Simulation summary

crystal; case; theory; remark; ¹⁷O QCC (C_Q) [MHz]
a-InGaZnO4; "O atom (bonded to 4 Zn; 2.86 Å from the defect) at an O vacancy holding one H (charge -1; as H on metal; the missing O was bonded to 1 In, 1 Ga and 1 Zn; nearest metals Ga at 1.4 Å, In at 1.7 Å, Zn at 2.2 Å, Zn at 3.3 Å and In at 3.5 Å)"; HSE06 on r2SCAN geometries; "such values missed their lab check; a learned potential made the glass; metals trap two of the electrons, and in HSE06 such forms are almost never as stable as charge +1"; 2.43